Calculations on the gas-phase protolysis Co(EtCp)2 + HCl → Co(EtCp)Cl + EtCpH (EtCpH: 1-ethylcyclopentadiene) with r²SCAN-D4 on a saddle from the learned potential OrbMol-v2 (remark: not checked against measurements; DFT didn't confirm this saddle) yield a transition-state electronic energy relative to the separated reactants (doublet path, step 1 of 2) of 33.5 kJ/mol. Calculations on the gas-phase abstraction Sn(CH3)4 + Br → Sn(CH2)(CH3)3 + HBr with PW6B95-D3(BJ) on a saddle from the learned potential OrbMol-v2 (remark: not checked against measurements; DFT didn't confirm this saddle) yield an electronic energy of the doublet transition state relative to the separated reactants of 32.0 kJ/mol. Calculations on the ligand-exchange pathway from RuF₅ + Al(CH₃)₂Cl to RuClF₄ + Al(CH₃)₂F in the gas phase with PW6B95-D3(BJ) on a saddle from the learned potential OrbMol-v2 (remark: not checked against measurements; DFT didn't confirm this saddle) yield a transition-state electronic energy relative to the separated reactants (quartet path, step 2 of 2) of -210.0 kJ/mol. With PW6B95-D3(BJ) on a saddle from the learned potential OrbMol-v2, we obtain for the gas-phase oxidative addition Ir(CH2CHCH2)(CO)3 + SiH2Cl2 → IrH(CH2CHCH2)(SiHCl2)(CO)3 (remark: not checked against measurements; DFT didn't confirm this saddle) a saddle-point electronic energy on the singlet PES relative to the reactant asymptote of 31.1 kJ/mol. Calculations on the gas-phase abstraction reaction of F atoms with SiH(CH₃)₃ to give Si(CH₃)₃ and HF with PW6B95-D3(BJ) on a saddle from the learned potential OrbMol-v2 (remark: not checked against measurements; DFT didn't confirm this saddle) yield an electronic energy of the doublet transition state relative to the separated reactants of -10.5 kJ/mol. Calculations on the gas-phase protolysis Ti(N(CH3)2)2Cl2 + N2H4 → Ti(N(CH3)2)2(NH2NH)Cl + HCl with PW6B95-D3(BJ) on a saddle from the learned potential OrbMol-v2 (remark: not checked against measurements; DFT didn't confirm this saddle) yield a relative electronic energy of the singlet TS for step 2 of 2 (separated reactants taken as zero) of 30.0 kJ/mol. Calculations on the reaction CrO₂Cl₂(g) + SiHCl₃(g) → CrO₂(SiCl₃)Cl(g) + HCl(g) with ωB97M-V on a saddle from the learned potential OrbMol-v2 (remark: not checked against measurements; DFT didn't confirm this saddle) yield a saddle-point electronic energy on the singlet PES relative to the reactant asymptote of 155.9 kJ/mol. Calculations on the gas-phase abstraction SiH3N(CH3)2 + F → SiH2N(CH3)2 + HF with ωB97M-V on a saddle from the learned potential OrbMol-v2 (remark: not checked against measurements; DFT didn't confirm this saddle) yield an electronic energy of the doublet transition state relative to the separated reactants of -2.5 kJ/mol. Calculations on the ligand-exchange pathway from Ga(C₂H₅)₃ + Ga(CH₃)₃ to Ga(C₂H₅)₂(CH₃) + Ga(C₂H₅)(CH₃)₂ in the gas phase with PW6B95-D3(BJ) on a saddle from the learned potential OrbMol-v2 (remark: not checked against measurements; DFT didn't confirm this saddle) yield a saddle-point electronic energy on the singlet PES relative to the reactant asymptote of -48.1 kJ/mol. With PW6B95-D3(BJ) on a saddle from the learned potential OrbMol-v2, we obtain for the gas-phase abstraction reaction of MoI₄ with CH₃ to give MoI₃ and CH₃I (remark: not checked against measurements; DFT didn't confirm this saddle) a transition-state electronic energy relative to the separated reactants (quartet path) of 9.3 kJ/mol. Calculations on the ligand-exchange pathway from NbI₅ + Al(C₂H₅)₃ to Nb(C₂H₅)I₄ + Al(C₂H₅)₂I in the gas phase with PW6B95-D3(BJ) on a saddle from the learned potential OrbMol-v2 (remark: not checked against measurements; DFT didn't confirm this saddle) yield a relative electronic energy of the singlet TS for step 2 of 2 (separated reactants taken as zero) of -81.1 kJ/mol. With ωB97M-V on a saddle from the learned potential OrbMol-v2, we obtain for the gas-phase oxidative addition Rh(MeCp) + CH4 → RhH(MeCp)(CH3) (remark: not checked against measurements; DFT didn't confirm this saddle) a transition-state electronic energy relative to the separated reactants, triplet path, step 1 of 2 of 256.4 kJ/mol. Calculations on the formation of Ru(N(CH₃)₂)F₄ and SiH₃F from RuF₅ and SiH₃N(CH₃)₂ by gas-phase ligand exchange with r²SCAN-D4 on a saddle from the learned potential OrbMol-v2 (remark: not checked against measurements; DFT didn't confirm this saddle) yield an electronic energy of the doublet transition state relative to the separated reactants of -75.8 kJ/mol. With PBE0-D3(BJ) on a saddle from the learned potential OrbMol-v2, we obtain for the homogeneous gas reaction of Co(CO)₂(NO) with N₂O yielding CoO(CO)₂(NO) and N₂ by transfer of an oxygen atom (remark: not checked against measurements; DFT didn't confirm this saddle; spin-contaminated; a far lower saddle may exist) a relative electronic energy of the singlet TS for step 1 of 2 (separated reactants taken as zero) of 182.7 kJ/mol. Calculations on the gas-phase oxidative addition Cu(hfac) + SiH2Cl2 → CuH(SiHCl2)(hfac) (hfac: hexafluoroacetylacetonate) with ωB97M-V on a saddle from the learned potential OrbMol-v2 (remark: not checked against measurements; DFT didn't confirm this saddle) yield a transition-state electronic energy relative to the separated reactants, triplet path, step 2 of 2 of 223.3 kJ/mol. Calculations on the gas-phase ligand exchange SiCl(CH3)3 + SiCl(CH3)3 → SiCl2(CH3)2 + Si(CH3)4 with PBE0-D3(BJ) on a saddle from the learned potential OrbMol-v2 (remark: not checked against measurements; DFT didn't confirm this saddle) yield a relative electronic energy of the singlet TS for step 2 of 2 (separated reactants taken as zero) of 199.3 kJ/mol. With r²SCAN-D4 on a saddle from the learned potential OrbMol-v2, we obtain for the homogeneous gas reaction of PtCl₂(CO)₂ with N₂O yielding PtOCl₂(CO)₂ and N₂ by transfer of an oxygen atom (remark: not checked against measurements; DFT didn't confirm this saddle; strong spin-orbit coupling is left out; a far lower saddle may exist) a saddle-point electronic energy on the singlet PES relative to the reactant asymptote of 260.6 kJ/mol. With ωB97M-V on a saddle from the learned potential OrbMol-v2, we obtain for the ligand-exchange pathway from Zr(C₂H₅)Cl₃ + Zn(C₂H₅)₂ to Zr(C₂H₅)₂Cl₂ + Zn(C₂H₅)Cl in the gas phase (remark: not checked against measurements; DFT didn't confirm this saddle) a saddle-point electronic energy on the singlet PES relative to the reactant asymptote of -22.9 kJ/mol. Calculations on the gas-phase ligand exchange Nb((CH3)3CN)(N(CH3)2)3 + Si2H6 → NbH((CH3)3CN)(N(CH3)2)2 + CH3N(CH3)SiH2SiH3 with ωB97M-V on a saddle from the learned potential OrbMol-v2 (remark: not checked against measurements; DFT didn't confirm this saddle) yield a saddle-point electronic energy on the singlet PES relative to the reactant asymptote of 10.8 kJ/mol. Calculations on the gas-phase abstraction Ru(C2H5)Cp(CO)2 + O → Ru(CH3CH)Cp(CO)2 + OH with PW6B95-D3(BJ) on a saddle from the learned potential OrbMol-v2 (remark: not checked against measurements; DFT didn't confirm this saddle) yield a transition-state electronic energy relative to the separated reactants, triplet path, step 2 of 2 of -29.9 kJ/mol.